* amorphous silicon oxycarbide with 9% C and no H (modelled as Si42C10O64), one H2 molecule, at one cell's bottleneck, in a ring of 9 Si and 9 O atoms, centred 2.41 Å from the nearest atom of the undisturbed glass, closest contact H to O 2.11 Å: r2SCAN+rVV10 (remark: not checked against measurements; the glass is a bond-switching model) overall permeation barrier along the optimal minimum-energy path (MEP) through the glass, referenced to the isolated gas species 0.11 eV, E$_{TS}$ − E$_{min}$ for diffusion (TS: highest point of the easiest path through the glass, min: lowest-energy site) 0.24 eV, ΔE$_{ZPE}$ for the barrier to permeation 0.08 eV
* CuAu-ordered GaAlAs2 in P-4m2, Ta on Al's site, an ordered alloy: HSE06 lowest stable net charge 0.00 e